First-principles data

Calculations on Hg0.5Cd0.5S/Zn0.75Mg0.25S0.4375Te0.5625 on InP(001) with HSE06 + SOC yield an electron barrier from the first layer into the second of 1.58 eV, a hole barrier from the first layer into the second of -0.562 eV, a theoretical first layer's gap of 1.16 eV and a theoretical second layer's gap of 2.17 eV.
Calculations on the In0.8125Ga0.1875As0.1875Sb0.8125–In0.25Al0.375Ga0.375Sb heterointerface, coherently strained to (110)-oriented In0.625Al0.375Sb with HSE06 + SOC (remark: a layer has next to no gap) yield an electron barrier from the first layer into the second of 0.440 eV, a hole barrier from the first layer into the second of 0.0131 eV, a theoretical first layer's gap of -0.00415 eV and a theoretical second layer's gap of 0.449 eV.
With HSE06 + SOC, we obtain for In0.125Al0.875N/Al0.9375Ga0.0625N on GaN(0001) an electron barrier from the first layer into the second of 0.616 eV, a theoretical first layer's gap of 4.34 eV and a theoretical second layer's gap of 4.93 eV.
Calculations on the Zn0.5625Cd0.4375Se–Zn0.8125Mg0.1875Se heterointerface, coherently strained to (001)-oriented Zn0.75Cd0.25Se with HSE06 + SOC yield an electron barrier from the first layer into the second of 0.444 eV, a hole barrier from the first layer into the second of 0.186 eV, a theoretical first layer's gap of 1.79 eV and a theoretical second layer's gap of 2.42 eV.
With HSE06 + SOC, we obtain for the magnesium sulfide–Hg0.25Zn0.75S0.875Te0.125 heterointerface, coherently strained to (001)-oriented ZnSe an electron barrier from the first layer into the second of -1.18 eV, a hole barrier from the first layer into the second of -1.60 eV, a theoretical first layer's gap of 4.54 eV and a theoretical second layer's gap of 1.76 eV.
Calculations on the In0.6875Al0.0625Ga0.25As–In0.5Ga0.5As heterointerface, coherently strained to (001)-oriented InP with HSE06 + SOC yield an electron barrier from the first layer into the second of 0.0377 eV, a hole barrier from the first layer into the second of 0.0359 eV, a theoretical first layer's gap of 0.578 eV and a theoretical second layer's gap of 0.652 eV.
Measurements on the interface of GaSb with AlSb find a conduction band offset of 0.51 eV (in size, (100) face, AlSb on GaSb(100), photoemission) and a valence band offset of 0.39 eV (in size, (100) face, AlSb on GaSb(100), photoemission). Calculations on the gallium antimonide–aluminum antimonide heterointerface, coherently strained to (110)-oriented GaSb with HSE06 + SOC yield an electron barrier from the first layer into the second of 0.417 eV, a hole barrier from the first layer into the second of 0.422 eV, a theoretical first layer's gap of 0.593 eV and a theoretical second layer's gap of 1.43 eV.
Calculations on the Hg0.5Cd0.5S–Hg0.375Zn0.625Se0.6875Te0.3125 heterointerface, coherently strained to (001)-oriented Hg0.0625Cd0.9375S with HSE06 + SOC yield an electron barrier from the first layer into the second of 0.469 eV, a hole barrier from the first layer into the second of -0.769 eV, a theoretical first layer's gap of 1.16 eV and a theoretical second layer's gap of 0.857 eV.
Calculations on the β-Al0.25In0.25Ga1.5O3–β-Al0.75In0.5Ga0.75O3 heterointerface, coherently strained to (−201)-oriented β-Al0.75In0.5Ga0.75O3 with a dielectric-dependent hybrid + SOC yield an electron barrier from the first layer into the second of 0.193 eV, a theoretical first layer's gap of 4.87 eV and a theoretical second layer's gap of 4.96 eV.
Calculations on the GaAs0.0625Sb0.9375–In0.9375Ga0.0625As heterointerface, coherently strained to (001)-oriented GaSb with HSE06 + SOC yield an electron barrier from the first layer into the second of -0.787 eV, a hole barrier from the first layer into the second of 0.528 eV, a theoretical first layer's gap of 0.500 eV and a theoretical second layer's gap of 0.241 eV.
With HSE06 + SOC, we obtain for the AlAs0.5625P0.4375–In0.5Al0.5P heterointerface, coherently strained to (001)-oriented GaAs an electron barrier from the first layer into the second of 0.217 eV, a hole barrier from the first layer into the second of 0.0685 eV, a theoretical first layer's gap of 1.91 eV and a theoretical second layer's gap of 2.20 eV.
With HSE06 + SOC, we obtain for In0.125Ga0.875As/In0.6875Al0.3125P on GaAs(001) an electron barrier from the first layer into the second of 0.444 eV, a hole barrier from the first layer into the second of 0.603 eV, a theoretical first layer's gap of 1.09 eV and a theoretical second layer's gap of 2.14 eV.
With HSE06 + SOC, we obtain for the In0.125Al0.875N–Al0.3125Ga0.6875N heterointerface, coherently strained to (0001)-oriented In0.125Ga0.875N an electron barrier from the first layer into the second of -0.370 eV, a theoretical first layer's gap of 4.16 eV and a theoretical second layer's gap of 3.56 eV.
With HSE06 + SOC, we obtain for the In0.4375Al0.5625As0.875P0.125–indium phosphide heterointerface, coherently strained to (001)-oriented InP an electron barrier from the first layer into the second of -0.353 eV, a hole barrier from the first layer into the second of 0.141 eV, a theoretical first layer's gap of 1.60 eV and a theoretical second layer's gap of 1.38 eV.
Calculations on ZnS/AlP on Al0.3125Ga0.6875P(110) with HSE06 + SOC (remark: this method failed a lab check: barrier for electrons) yield an electron barrier from the first layer into the second of -0.372 eV.
Calculations on the In0.375Ga0.625Sb–InAs0.625Sb0.375 heterointerface, coherently strained to (001)-oriented InAs0.625Sb0.375 with HSE06 + SOC (remark: a layer has next to no gap) yield an electron barrier from the first layer into the second of -0.533 eV, a hole barrier from the first layer into the second of 0.277 eV, a theoretical first layer's gap of 0.261 eV and a theoretical second layer's gap of 0.00490 eV.
With HSE06 + SOC, we obtain for InP/In0.875Ga0.125As0.875P0.125 on InP(001) an electron barrier from the first layer into the second of -0.404 eV, a hole barrier from the first layer into the second of -0.496 eV, a theoretical first layer's gap of 1.38 eV and a theoretical second layer's gap of 0.485 eV.
With HSE06 + SOC, we obtain for the Si0.9375Ge0.0625–Si0.90625Sn0.09375 heterointerface, coherently strained to (110)-oriented Ge an electron barrier from the first layer into the second of 0.0584 eV, a hole barrier from the first layer into the second of -0.0754 eV, a theoretical first layer's gap of 0.808 eV and a theoretical second layer's gap of 0.791 eV.
With HSE06 + SOC, we obtain for the cadmium sulfide–Hg0.5Zn0.5S0.3125Se0.6875 heterointerface, coherently strained to (110)-oriented InP an electron barrier from the first layer into the second of -0.463 eV, a hole barrier from the first layer into the second of -0.689 eV, a theoretical first layer's gap of 2.09 eV and a theoretical second layer's gap of 0.935 eV.
With HSE06 + SOC, we obtain for the In0.125Al0.8125Ga0.0625As–Al0.5625Ga0.4375As heterointerface, coherently strained to (110)-oriented GaP0.875Sb0.125 an electron barrier from the first layer into the second of 0.244 eV, a hole barrier from the first layer into the second of -0.0541 eV, a theoretical first layer's gap of 1.37 eV and a theoretical second layer's gap of 1.56 eV.
Calculations on the Ba0.5Pb0.5ZrO3–Sr0.5Pb0.5HfO3 heterointerface, coherently strained to (001)-oriented Sr0.5Pb0.5HfO3 with a dielectric-dependent hybrid + SOC (remark: this method failed a lab check: barrier for electrons) yield an electron barrier from the first layer into the second of 0.250 eV.
With HSE06 + SOC, we obtain for the In0.25Ga0.75As–In0.375Ga0.625As heterointerface, coherently strained to (001)-oriented InP an electron barrier from the first layer into the second of -0.0519 eV, a hole barrier from the first layer into the second of 0.0450 eV, a theoretical first layer's gap of 0.609 eV and a theoretical second layer's gap of 0.602 eV.
With HSE06 + SOC, we obtain for Si0.96875Ge0.03125/Si0.90625Ge0.09375 on Si(001) an electron barrier from the first layer into the second of 0.0169 eV, a hole barrier from the first layer into the second of -0.0680 eV, a theoretical first layer's gap of 1.10 eV and a theoretical second layer's gap of 1.05 eV.
Calculations on GaAs0.9375Sb0.0625/AlAs on GaAs(001) with HSE06 + SOC yield an electron barrier from the first layer into the second of 0.137 eV, a hole barrier from the first layer into the second of 0.701 eV, a theoretical first layer's gap of 1.13 eV and a theoretical second layer's gap of 1.97 eV.